Calculated properties

Calculations on B on Mg's site in MgO (Fm-3m) (neutral, 1 unpaired electron, B relaxed off the site) with r2SCAN + T-matrix and Boltzmann transport (remark: this method missed its lab check; leaves out scattering by the defect's spin or reorientation) yield a defect density threshold for 10% suppression of κph at T = 300 K of 2.8e+19 per cm³ and a defect density threshold for 50% suppression of κph at T = 300 K of 4.7e+20 per cm³.

Calculations on an O atom (bonded to C, and to 2 Ru of the surface) of intact adsorbed butanal on Ru(0001), with a quarter layer of O in hcp hollows (2×2) (coverage 0.99 per nm²) with r2SCAN on r2SCAN+rVV10 geometries yield a ground-state partial charge on O from Bader analysis of -1.00 e, a final-state Bader charge of O, including the core-hole charge of -0.69 e and a Bader electrons gained by the adsorbate upon core-hole creation (overestimates the charge transfer) of 0.74.

Calculations on the point defect N(O) in tetragonal rutile SnO₂ (charge state -1, free-carrier scattering neglected, defect concentration 1 × 10²⁰ cm⁻³) with HSE06 (partly with r2SCAN force constants) + T-matrix and Boltzmann transport (remark: the same calculation in r2SCAN missed its lab check on dopants that give free carriers; the defect's scattering is probably a little low) yield an average rate of phonon scattering by defects at 1.5 THz from bond-stiffness changes alone of 0.074 ns⁻¹, an average rate of phonon scattering by defects at 2 THz from bond-stiffness changes alone of 0.30 ns⁻¹, an average rate of phonon scattering by defects at 3 THz from bond-stiffness changes alone of 4.6 ns⁻¹, an average rate of phonon scattering by defects at 4 THz from bond-stiffness changes alone of 14 ns⁻¹, an average rate of phonon scattering by defects at 6 THz from bond-stiffness changes alone of 23 ns⁻¹ and an average rate of phonon scattering by defects at 8 THz from bond-stiffness changes alone of 34 ns⁻¹.

With HSE06, we obtain for the P21/c monoclinic phase of Hf₀.₅Zr₀.₅O₂ with La dopants on 6.25% of cation sites and P co-dopants on 6.25% (stress-free, Hf₁₄Zr₁₄La₂P₂O₆₄ SQS supercell, one configuration) (remark: not checked against measurements) a calculated VBM–CBM gap (counting any defect levels) of 5.40 eV.

With LDA, we obtain for polar orthorhombic (Pca21) ZrO2 with Y on 6.25% of the cation sites and compensating vacancies on 1.56% of the O sites ((001) film at -1% biaxial strain, one quasi-random Zr30Y2O63 cell) (remark: not checked against measurements) a calculated VBM–CBM gap (counting any defect levels) of 3.32 eV.

With r²SCAN, we obtain for a Ga atom (bonded to 5 O; to 4 O without the defect; 3.53 Å from the defect) at an O vacancy (charge +2; the missing O was bonded to 3 Ga; nearest metals Ga at 2.6 Å, Ga at 2.8 Å, Ga at 2.8 Å, Ga at 3.0 Å and Ga at 3.2 Å) in a-Ga₂O₃ (remark: not checked against measurements; a learned potential made the glass; without the cell's charged background, about 0.2 eV higher per unit of positive charge; with the core hole its sign may differ) an initial-state Ga 1s core-level shift (CLS) from the mean Ga binding energy in the defect-free film of -0.08 eV and an initial-state ΔBE(Ga 1s) vs. the same atom without the defect of 0.06 eV.

With r2SCAN+rVV10//rev-vdW-DF2, we obtain for the surface reaction CCCHCHCHCHCHO_ads → CHCHCHCHCHCC_ads + O_ads on single-crystal Cu(111) (remark: the same calculation in rev-vdW-DF2 missed its lab check) an activation energy from the adsorbed reactant of 2.07 eV.

With LDA, we obtain for Ruddlesden-Popper Sr₂TiO₄ with 2 Ti replaced by Zr per 4 formula units (lowest arrangement found, stress-free, space group P21/c, the ideal Ruddlesden-Popper cell's axes a ≤ b, single domain at 0 K and fixed strain) (remark: the same calculation in r2SCAN+rVV10 missed its lab check) an average static dielectric constant of 29.9, a static dielectric constant along a of 36.1, a static permittivity in the b direction of 36.1 and a static k value in the c direction of 17.4.